First-principles data

Formula	System	Method	Remark	Result
bare (0001) face of ruthenium	Hf(NO3)4 adsorbed on a full inhibitor layer of bis(dimethylamino)dimethylsilane (bound by SiMe2(NMe2)2 → SiC6H17N2* + ½ H2; 1.9 per nm²), 1.57 nm² cell	transition-state theory on r2SCAN+rVV10	not checked against measurements; the inhibitors move aside, over an unknown barrier; with estimated vibrations	Arrhenius activation energy of molecular desorption (250 °C) 2.82 eV; log10 of the prefactor of molecular desorption in s⁻¹ (250 °C) 18.8; log10 of the rate constant of molecular desorption in s⁻¹ (150 °C) -14.9; log10 of the rate constant of molecular desorption in s⁻¹ (250 °C) -8.4; log10 of the rate constant of molecular desorption in s⁻¹ (350 °C) -4.1
bare TiN(100)	MoO2Cl2 adsorbed on a full inhibitor layer of diethyl sulfide (bound by Et2S → C2H5S* + C2H5*; 2.2 per nm²), less one molecule per cell,, 1.78 nm² cell	transition-state theory on r2SCAN+rVV10	not checked against measurements; with estimated vibrations	Arrhenius activation energy of molecular desorption (400 °C) 4.46 eV; log10 of the prefactor of molecular desorption in s⁻¹ (400 °C) 19.1; log10 of the rate constant of molecular desorption in s⁻¹ (250 °C) -23.9; log10 of the rate constant of molecular desorption in s⁻¹ (400 °C) -14.3; log10 of the rate constant of molecular desorption in s⁻¹ (550 °C) -8.2
amorphous TiO2 with 4.1 OH per nm²	MoCl5 adsorbed on a full inhibitor layer of bis(dimethylamino)dimethylsilane (bound by SiMe2(NMe2)2 + H* → SiC4H12N* + C2H7N; 2.0 per nm²), less one molecule per cell,, 1.46 nm² cell	transition-state theory on rev-vdW-DF2//r2SCAN+rVV10	not checked against measurements; one patch of a glass that a learned potential made; with estimated vibrations	Arrhenius activation energy of molecular desorption (400 °C) 1.26 eV; log10 of the rate constant of molecular desorption in s⁻¹ (250 °C) 5.6; log10 of the rate constant of molecular desorption in s⁻¹ (400 °C) 8.3; log10 of the rate constant of molecular desorption in s⁻¹ (550 °C) 10.0
amorphous Ta₂O₅ with 4.7 OH/nm²	acetylacetone (enol) adsorbed, 1.27 nm² cell	transition-state theory on ωB97M-V//r2SCAN+rVV10	not checked against measurements; one patch of a glass that a learned potential made; the slab has a lower form	Arrhenius activation energy of molecular desorption (250 °C) 1.34 eV; log10 of the rate constant of molecular desorption in s⁻¹ (150 °C) 3.0; log10 of the rate constant of molecular desorption in s⁻¹ (250 °C) 6.1; log10 of the rate constant of molecular desorption in s⁻¹ (350 °C) 8.2; log10 of the rate constant of molecular desorption in s⁻¹ (450 °C) 9.6
amorphous SiO2 with 4.1 OH per nm²	tricarbonyl(trimethylenemethane)ruthenium adsorbed on a full inhibitor layer of acetic acid (bound by AcOH + OH* → C2H3O2* + H2O; 3.4 per nm²), less one molecule per cell,, 1.45 nm² cell	transition-state theory on r2SCAN+rVV10	not checked against measurements; one patch of a glass that a learned potential made; the slab has a lower form; with estimated vibrations	Arrhenius activation energy of molecular desorption (250 °C) 0.54 eV; log10 of the prefactor of molecular desorption in s⁻¹ (250 °C) 17.6; log10 of the rate constant of molecular desorption in s⁻¹ (150 °C) 11.2; log10 of the rate constant of molecular desorption in s⁻¹ (250 °C) 12.4
bare (110) face of tungsten	tetrakis(dimethylamido)hafnium adsorbed on a full inhibitor layer of 1,2,4-triazole (bound by triazole → C2H3N3*; 2.7 per nm²), less one molecule per cell,, 1.48 nm² cell	transition-state theory on rev-vdW-DF2//r2SCAN+rVV10	not checked against measurements; with estimated vibrations	Arrhenius activation energy of molecular desorption (250 °C) 1.72 eV; log10 of the rate constant of molecular desorption in s⁻¹ (150 °C) 3.1; log10 of the rate constant of molecular desorption in s⁻¹ (250 °C) 7.1; log10 of the rate constant of molecular desorption in s⁻¹ (350 °C) 9.7
Si(100)-(2×1), with one OH and one H on each dimer, and every OH on the same side of the row	bis(ethylcyclopentadienyl)ruthenium adsorbed on a full inhibitor layer of (dimethylamino)trimethylsilane (bound by SiMe3(NMe2) + H* → SiC3H9* + C2H7N; 3.4 per nm²), less one molecule per cell,, 1.18 nm² cell	transition-state theory on rev-vdW-DF2//r2SCAN+rVV10	not checked against measurements; with estimated vibrations	Arrhenius activation energy of molecular desorption (250 °C) 0.77 eV; log10 of the rate constant of molecular desorption in s⁻¹ (150 °C) 9.1; log10 of the rate constant of molecular desorption in s⁻¹ (250 °C) 10.9; log10 of the rate constant of molecular desorption in s⁻¹ (350 °C) 12.0
amorphous Si3N4 with 4.3 NH2 and 4.3 NH per nm²	trihydrido(trimethylamine)aluminium adsorbed, 1.16 nm² cell	transition-state theory on ωB97M-V//r2SCAN+rVV10	not checked against measurements; one patch of a glass that a learned potential made; the slab has a lower form	Arrhenius activation energy of molecular desorption (250 °C) 1.05 eV; log10 of the rate constant of molecular desorption in s⁻¹ (150 °C) 5.0; log10 of the rate constant of molecular desorption in s⁻¹ (250 °C) 7.4; log10 of the rate constant of molecular desorption in s⁻¹ (350 °C) 9.1; log10 of the rate constant of molecular desorption in s⁻¹ (450 °C) 10.2
amorphous HfO₂ with 6.7 OH/nm²	dichlorobis(cyclopentadienyl)hafnium adsorbed on a full inhibitor layer of bis(dimethylamino)dimethylsilane (bound by SiMe2(NMe2)2 + H* → SiC4H12N* + C2H7N; 1.7 per nm²), 1.19 nm² cell	transition-state theory on rev-vdW-DF2//r2SCAN+rVV10	not checked against measurements; one patch of a glass that a learned potential made; with estimated vibrations	Arrhenius activation energy of molecular desorption (250 °C) 0.50 eV; log10 of the rate constant of molecular desorption in s⁻¹ (150 °C) 11.7; log10 of the rate constant of molecular desorption in s⁻¹ (250 °C) 12.9
bare (110) face of molybdenum	(cyclopentadienyl)indium adsorbed, 1.12 nm² cell	transition-state theory on optB88-vdW//r2SCAN+rVV10	not checked against measurements; the adsorbed molecule has a nearly broken bond	Arrhenius activation energy of molecular desorption (250 °C) 2.24 eV; log10 of the rate constant of molecular desorption in s⁻¹ (150 °C) -9.6; log10 of the rate constant of molecular desorption in s⁻¹ (250 °C) -4.4; log10 of the rate constant of molecular desorption in s⁻¹ (350 °C) -1.0; log10 of the rate constant of molecular desorption in s⁻¹ (450 °C) 1.5
bare amorphous Al2O3	tetrakis(dimethylamido)hafnium adsorbed on a full inhibitor layer of (dimethylamino)trimethylsilane (bound by SiMe3(NMe2) → SiC4H12N* + CH3*; 0.9 per nm²), 1.11 nm² cell	transition-state theory on optB88-vdW//r2SCAN+rVV10	not checked against measurements; one patch of a glass that a learned potential made; with estimated vibrations	Arrhenius activation energy of molecular desorption (250 °C) 1.29 eV; log10 of the rate constant of molecular desorption in s⁻¹ (150 °C) 3.6; log10 of the rate constant of molecular desorption in s⁻¹ (250 °C) 6.6; log10 of the rate constant of molecular desorption in s⁻¹ (350 °C) 8.6
amorphous MoO₃ with 4.1 × 10¹⁴ OH/cm² (model of Mo native oxide)	MoCl5 adsorbed on a full inhibitor layer of ethanol (bound by EtOH + OH* → C2H5O* + H2O; 3.4 per nm²), less one molecule per cell,, 1.46 nm² cell	transition-state theory on rev-vdW-DF2//r2SCAN+rVV10	not checked against measurements; one patch of a glass that a learned potential made; with estimated vibrations	Arrhenius activation energy of molecular desorption (400 °C) 1.26 eV; log10 of the rate constant of molecular desorption in s⁻¹ (250 °C) 6.3; log10 of the rate constant of molecular desorption in s⁻¹ (400 °C) 9.0; log10 of the rate constant of molecular desorption in s⁻¹ (550 °C) 10.7
bare NiSi(010), in the setting Pnma, whose b is the shortest axis	HfCl4 adsorbed on a full inhibitor layer of aniline (bound by aniline → C6H6N* + H*; 2.7 per nm²), 1.13 nm² cell	transition-state theory on optB88-vdW//r2SCAN+rVV10	not checked against measurements; the slab has a lower form; with estimated vibrations	Arrhenius activation energy of molecular desorption (250 °C) 1.12 eV; log10 of the rate constant of molecular desorption in s⁻¹ (150 °C) 4.6; log10 of the rate constant of molecular desorption in s⁻¹ (250 °C) 7.2; log10 of the rate constant of molecular desorption in s⁻¹ (350 °C) 8.9
bare (111) face of copper	RuO4 adsorbed on a full inhibitor layer of acetylacetone (enol) (bound by Hacac → C5H7O2* + ½ H2; 2.7 per nm²), less one molecule per cell,, 1.48 nm² cell	transition-state theory on rev-vdW-DF2//r2SCAN+rVV10	not checked against measurements; the inhibitors move aside, over an unknown barrier; with estimated vibrations	Arrhenius activation energy of molecular desorption (250 °C) 2.94 eV; log10 of the rate constant of molecular desorption in s⁻¹ (150 °C) -18.1; log10 of the rate constant of molecular desorption in s⁻¹ (250 °C) -11.3; log10 of the rate constant of molecular desorption in s⁻¹ (350 °C) -6.8
bare (0001) face of cobalt	(benzene)(1,3-cyclohexadiene)ruthenium adsorbed, 0.84 nm² cell	transition-state theory on r2SCAN+rVV10	crowded by its periodic images; the adsorbed molecule has a nearly broken bond	Arrhenius activation energy of molecular desorption (250 °C) 2.36 eV; log10 of the prefactor of molecular desorption in s⁻¹ (250 °C) 17.7; log10 of the rate constant of molecular desorption in s⁻¹ (150 °C) -10.4; log10 of the rate constant of molecular desorption in s⁻¹ (250 °C) -5.0; log10 of the rate constant of molecular desorption in s⁻¹ (350 °C) -1.3; log10 of the rate constant of molecular desorption in s⁻¹ (450 °C) 1.2